First-principles data

formula  symmetry  theory  computed direct band gap [eV]
tetragonal K2O  P4/nmm  DFT-HSE06  3.27